Task: estimate the B2GP-PLYP-D3(BJ)//ωB97X-D3(BJ) result for cleavage of the ReO–H bond in gas-phase Re(O)H (remark: not checked against measurements; a ground state's spin is unsure; lacks the spin-orbit correction).
Answer: bond dissociation energy at 0 K 3.10 eV

Q: What does PBE0-D3(BJ)//ωB97X-D3(BJ) give for cleavage of the CHF–Br bond in gas-phase CHFBr (remark: not checked against measurements)?
A: The bond dissociation energy at 0 K is 3.11 eV.

Task: estimate the ωB97M-V//ωB97X-D3(BJ) result for the gas-phase dissociation SiH2(NEtMe) → SiH(NEtMe) + H (remark: not checked against measurements).
Answer: bond dissociation energy at 0 K 2.04 eV

Q: What does B2GP-PLYP-D3(BJ)//ωB97X-D3(BJ) give for the gas-phase dissociation B2(OH)4 → B(OH)2 + B(OH)2 (parent molecule: tetrahydroxydiboron) (remark: not checked against measurements)?
A: The bond dissociation energy at 0 K is 4.30 eV.

Q: What does CCSD(T)//ωB97X-D3(BJ) give for the gas-phase dissociation InMe2(NH3) → InMe2 + NH3 (remark: not checked against measurements)?
A: The bond dissociation energy at 0 K is 0.52 eV.

Q: What does CCSD(T)//ωB97X-D3(BJ) give for the gas-phase dissociation CH2OMe → OCH3 + CH2 (parent molecule: methoxymethyl radical) (remark: not checked against measurements)?
A: The bond dissociation energy at 0 K is 4.14 eV.

Task: estimate the ωB97M-V//ωB97X-D3(BJ) result for the gas-phase dissociation ZnMe2(NMe3) → ZnMe(NMe3) + CH3 (remark: not checked against measurements).
Answer: bond dissociation energy at 0 K 3.22 eV

Task: estimate the PBE0-D3(BJ)//ωB97X-D3(BJ) result for the gas-phase dissociation SiCpMe3 → SiMe3 + Cp (remark: not checked against measurements).
Answer: bond dissociation energy at 0 K 3.10 eV